With r2SCAN+U, we obtain for Co1 Cs3 O4 in Pnma a volume of 22.2 Å³/atom.
With r²SCAN, we obtain for Rh2 Sc7 Te2 in Imm2 a volume of 22.0 Å³/atom.
Calculations on CsNaThI6 in P-31c with r2SCAN+rVV10 yield a volume of 50.0 Å³/atom.
With r²SCAN, we obtain for C1 Mn20 Si12 in P2/m a volume of 12.2 Å³/atom.